Calculated properties

- Co$_2$GeMn (space group Fm$\bar{3}$m, no. 225), Ti-for-Ge substitution (Ti$_{\mathrm{Ge}}$), on 1 of 8 sublattice sites: PBEsol+DMFT largest persistent d-electron local moment in the paramagnet 3.467 μ_B, largest instantaneous d-electron local moment 3.631 μ_B
- BiC$_2$V$_5$Zr$_6$ (space group Cm, no. 8), near pair: HSE (remark: doubtful: it includes the strain energy of another functional's geometry) pairwise interaction energy ΔE$_{int}$ (positive = repulsive) -0.117 eV
- HfVMo14 (space group Cmmm), neutral Mo vacancy (site 6 of 6), 32-atom cell, from the pure elements: GGA-PBEsol ΔE$_f$ 3.2 eV
- B$_6$CLi (space group Amm2, no. 38), Be-for-Li substitution (Be$_{\mathrm{Li}}$), on 1 of 8 sublattice sites: DD-r2SCANH (remark: doubtful) total spin magnetic moment of the cell 0.500 μ_B, largest on-site spin moment 0.078 μ_B
- RbKBi2O4 (space group C2), (100) surface, 6.5 Å film: r²SCAN VBM depth below vacuum 5.0 eV
- Nb$_5$Si$_6$Ta$_3$ (space group Amm2, no. 38): r²SCAN electronic DOS in a window of about ±0.4 eV centered on the Fermi energy 0.507 states/eV per atom, mixing energy relative to Nb$_4$Si$_3$ and Ta$_4$Si$_3$ in the I4/mmm structure 1.027 meV/atom
- InGa2AlSe4 (space group P3m1), Zn substituting for Al (next to 1 In and 3 Se), 1 in 6: r2SCAN+D3(BJ) (remark: doubtful) total spin magnetic moment of the cell 0.125 μ_B, largest on-site spin moment 0.014 μ_B
- Al$_4$LaSc$_5$ (101) surface (space group P4/mmm, no. 123), thickness t = 13.2 Å: vdW-DF3-opt2 WF 3.8 eV
- Al$_3$C$_3$Lu (space group P6$_3$/mmc, no. 194): HSE calculated largest gap near E$_F$ 0.704 eV, calculated energy gap between occupied and unoccupied states 0.704 eV
- Mn2FeInN (space group P4/mmm), neutral Fe-on-In antisite, 30-atom cell: GGA-PBEsol (remark: doubtful: it relaxed to a cell whose proportions differ from the given one's by over 8%) electronic DOS in a window of about ±0.4 eV centered on the Fermi energy 1.034 states/eV per atom, spin polarization near the Fermi level -13.54 %, total spin magnetic moment of the cell 28.86 μ_B, largest on-site spin moment 3.075 μ_B
- SSeY (space group P1, no. 1): MS0 mixing energy relative to YS$_2$ and YSe$_2$ in the C2/m structure 24.74 meV/atom
- NiAs-type AlP (space group P63/mmc), Si substituting for P, 1 in 24: r²SCAN substitution energy E$_{sub}$ 2.1 eV
- Ag$_3$CoCu$_2$ (11$\bar{2}$0) surface (space group P3m1, no. 156), thickness t = 5.4 Å: GGA-PBEsol WF 4.3 eV
- LuPo$_2$Tl (space group R$\bar{3}$m, no. 166): r²SCAN unit cell dimension a 4.484 Å, lattice constant c 24.88 Å, density ρ 9.167 g/cm3, mean nearest-neighbour distance 3.231 Å, shortest interatomic distance d$_{min}$ 3.136 Å
- Cd4SnSe5 (space group I4/mmm): r2SCAN+rVV10 electronic DOS in a window of about ±0.2 eV centered on the Fermi energy 0.122 states/eV per atom
- CdCs$_3$H$_5$ (space group I4/mcm, no. 140), Al-for-Cd substitution (Al$_{\mathrm{Cd}}$), on 1 of 4 sublattice sites: r²SCAN unit cell dimension a 8.368 Å, lattice constant c 12.73 Å, average nearest-neighbor distance at the 4-coordinate dopant site 1.646 Å, per-atom volume change ΔV/V$_0$ 0.057 %
- Zr10NiSnSb4 (space group C2), neutral Sn-on-Zr antisite (6-fold site), 32-atom cell: r2SCAN+rVV10 electronic DOS in a window of about ±0.4 eV centered on the Fermi energy 0.769 states/eV per atom
- NaCd2InS4 (space group I-42m), (100) surface, 15.1 Å film: GGA-PBEsol E$_{surf}$ 0.6 J m-2
- AlGa$_3$NP$_3$ (space group P3m1, no. 156), neutral interstitial Ga (Ga$_{\mathrm{i}}$), calculated in a cell of 32 atoms: r²SCAN max. displacement of host atoms 1.075 Å
- CaCu$_2$Si (11$\bar{2}$0) surface (space group R$\bar{3}$m, no. 166), thickness t = 4.1 Å: r²SCAN WF 3.8 eV
- ReSeTe (space group P$\bar{1}$, no. 2), two-dimensional crystal, thickness of 2 layers: HSE06+D3 EA 3.7 eV
- Fe$_2$Pt$_2$V, slab model of the (001) surface, approximately 8 Å in thickness, {110}-oriented with respect to the parent tetragonal axes: vdW-DF-C09 (remark: doubtful) WF 4.6 eV
- InPt$_2$Sc (110) surface (space group P4/mmm, no. 123), thickness t = 12.1 Å: DFT-LDA (remark: doubtful) electronic DOS in a window of about ±0.2 eV centered on the Fermi energy 0.468 states/eV per atom
- Ga$_4$Ir$_2$Sr$_3$ (010) surface (space group C2/m, no. 12), thickness t = 8.9 Å: GGA-PBEsol mean nearest-neighbour distance 2.655 Å, film thickness measured between the outermost atomic centers 7.060 Å, shortest interatomic distance d$_{min}$ 2.376 Å
- BBr$_3$Cl$_2$Sc$_4$ (space group P$\bar{1}$, no. 2), S-for-Br substitution (S$_{\mathrm{Br}}$) (site 1 of 2), on 1 of 9 sublattice sites: r2SCAN+SOC (remark: doubtful: it includes the strain energy of another functional's geometry) substitution energy E$_{sub}$ -0.1 eV
- PtSrZn (space group Pnma, no. 62): GGA-PBEsol elastic-constant Debye temperature T$_D$ 221.5 K
- PdPt$_3$Si$_4$Sr$_2$ (space group P$\bar{4}$m2, no. 115), neutral antisite Sr on the Pt sublattice (Sr$_{\mathrm{Pt}}$) (4-fold site), calculated in a cell of 30 atoms: HSE electronic DOS in a window of about ±0.4 eV centered on the Fermi energy 0.355 states/eV per atom
- orthorhombic nickel diselenide (100) surface, thickness t = 7.3 Å: GGA-PBEsol calculated bandgap 0.0 eV
- AlMg$_2$Zn$_2$ (100) surface (space group P4/mbm, no. 127), thickness t = 6.6 Å: r²SCAN mean nearest-neighbour distance 2.595 Å, film thickness measured between the outermost atomic centers 5.164 Å, shortest interatomic distance d$_{min}$ 2.488 Å
- BiP$_2$Te$_3$Y$_6$ (space group P$\bar{1}$, no. 2), Gd-for-Y substitution (Gd$_{\mathrm{Y}}$) (next to 1 Bi, 2 P and 3 Te), on 1 of 18 sublattice sites: GGA-PBEsol electronic DOS in a window of about ±0.4 eV centered on the Fermi energy 0.419 states/eV per atom, spin polarization near the Fermi level -21.64 %, total spin magnetic moment of the cell 6.923 μ_B, largest on-site spin moment 6.914 μ_B
- Cu3Au-type MnPd$_3$ (111) surface, thickness t = 11.1 Å: DFT-LDA WF 5.2 eV
- Al$_6$Cu$_3$Ni$_2$Pt (space group P4mm, no. 99), Ag-for-Ni substitution (Ag$_{\mathrm{Ni}}$) (site 1 of 2), on 1 of 8 sublattice sites: r2SCAN+rVV10 electronic DOS in a window of about ±0.4 eV centered on the Fermi energy 0.230 states/eV per atom